Calculated properties

amorphous HfO2 with 6.7 OH per nm², reaction O-H* + HfCl4 → O-HfCl3* + HCl at a full inhibitor layer of FC6H4NH2 (bound by FC6H4NH2 + OH* → C6H5NF* + H2O; 3.3 per nm²), less one molecule per cell,, 1.19 nm² cell, gas at 10 Pa
functional: transition-state theory on ωB97M-V//r2SCAN+rVV10
remark: not checked against measurements; one patch of a glass that a learned potential made; with estimated vibrations
log10 of the net rate per site in s⁻¹ at 150 °C, ignoring competing reactions: -7.8
log10 of the net rate per site in s⁻¹ at 250 °C, ignoring competing reactions: -3.8
log10 of the net rate per site in s⁻¹ at 350 °C, ignoring competing reactions: -1.1

clean TiN(100) surface, reaction Ru(EtCp)2 → C14H17Ru* + H* (by C-H scission, on the surface's metal atoms; Ru(EtCp)2 = bis(ethylcyclopentadienyl)ruthenium) at a full inhibitor layer of (dimethylamino)dimethyl(octyl)silane (bound by SiMe2(nOct)(NMe2) → SiC12H28N* + ½ H2; 1.1 per nm²), less one molecule per cell,, lateral cell area: 1.78 nm²
functional: r2SCAN+rVV10
remark: not checked against measurements
reaction energy from the separated reactants to the adsorbed products: -0.67 eV

bare Ru(0001), reaction Si(OH)(OtBu)3 → Si(OH)(OtBu)2* + OtBu* (Si(OH)(OtBu)3 = tris(tert-butoxy)(hydroxy)silane) at a full inhibitor layer of butanethiol (bound by BuSH → C4H9S* + ½ H2; 5.7 per nm²), 1.57 nm² cell, gas at 10 Pa
functional: transition-state theory on r2SCAN+rVV10
remark: not checked against measurements; a surface atom is drawn up, over an unknown barrier; from a constrained structure, not a true saddle; the final products' energy is unknown; with estimated vibrations
log10 of the net rate per site in s⁻¹ at 150 °C, ignoring competing reactions: -85.0
log10 of the net rate per site in s⁻¹ at 250 °C, ignoring competing reactions: -69.6
log10 of the net rate per site in s⁻¹ at 350 °C, ignoring competing reactions: -59.0

dried a-SiO₂ with strained, exposed Si sites and 1.4 free OH/nm², reaction [C4H9S]* + Ru(tmm)(CO)3 → [C4H9S]Ru(tmm)(CO)2* + CO (Ru(tmm)(CO)3 = tricarbonyl(trimethylenemethane)ruthenium) at a full inhibitor layer of butanethiol (bound by BuSH → C4H9S* + H*; 0.7 per nm²), cell footprint 1.45 nm², gas pressure set to 10 Pa
functional: transition-state theory on optB88-vdW//r2SCAN+rVV10
remark: not checked against measurements; an unconfirmed saddle; one patch of a glass that a learned potential made; the slab has a lower form; with estimated vibrations
log10 of the net rate per site in s⁻¹ at 150 °C, ignoring competing reactions: -12.2
log10 of the net rate per site in s⁻¹ at 250 °C, ignoring competing reactions: -10.1
log10 of the net rate per site in s⁻¹ at 350 °C, ignoring competing reactions: -8.6

clean W(110) surface, WCl5 adsorbed on a full inhibitor layer of butanethiol (bound by BuSH → C4H9S* + ½ H2; 6.1 per nm²), lateral cell area: 1.48 nm²
functional: optB88-vdW//r2SCAN+rVV10
remark: not checked against measurements; the adsorbed precursor is ionized, so this holds only at about one per cell
non-dissociative adsorption energy (negative if bound): -1.18 eV

clean Cu(111) surface, reaction CoCp(CO)2 → Co(CO)2* + C5H5* (CoCp(CO)2 = dicarbonyl(cyclopentadienyl)cobalt), cell footprint 0.88 nm², gas pressure set to 10 Pa
functional: transition-state theory on rev-vdW-DF2//r2SCAN+rVV10
remark: this method missed its lab check on sticking probabilities; a lower path may exist; a structure isn't fully relaxed; its electronic state is in doubt; the path was followed in a higher electronic state; the product can fall back, so it assumes a further step that takes 1 s; the saddle may be that of another motion; with estimated vibrations
log10 of the net rate per site in s⁻¹ at 150 °C, ignoring competing reactions: -5.7
log10 of the net rate per site in s⁻¹ at 250 °C, ignoring competing reactions: -7.1
log10 of the net rate per site in s⁻¹ at 350 °C, ignoring competing reactions: -8.1
log10 of the net rate per site in s⁻¹ at 450 °C, ignoring competing reactions: -8.7

bare TaN(100) (cubic, distorted), reaction Hacac → acac* + H* (by O-H scission, with the H going to the surface's N; Hacac = acetylacetone (enol)), lateral cell area: 1.54 nm²
functional: RPBE//r2SCAN+rVV10
remark: r2SCAN+rVV10 missed its lab check on barriers; a lower path may exist; a structure isn't fully relaxed; its electronic state is in doubt; the ideal slab's distortion is peculiar to this cell
energy barrier with respect to the adsorbed state: 1.29 eV
E_TS − E(separated reactants): 0.14 eV

clean Pt(111) surface, reaction C5H7O2* + H2O → Hacac + OH* at a full inhibitor layer of acetylacetone (enol) (bound by Hacac → C5H7O2* + ½ H2; 2.4 per nm²), lateral cell area: 1.67 nm²
functional: optB88-vdW//r2SCAN+rVV10
remark: r2SCAN+rVV10 missed its lab check on layers' densities and losses; other bonds change too
reaction energy from the separated reactants to the adsorbed products: 0.18 eV
reaction energy to the fully separated products, referenced to the separated reactants: 1.07 eV
desorption energy of the gaseous by-product: 0.90 eV

bare Mo(110), reaction MoO2Cl2 → MoOCl2* + O* at a full inhibitor layer of pinacolborane (bound by HBpin → BC6H12O2* + ½ H2; 2.6 per nm²), 1.54 nm² cell
functional: rev-vdW-DF2//r2SCAN+rVV10
remark: not checked against measurements; other bonds change too
reaction energy from the separated reactants to the adsorbed products: -3.49 eV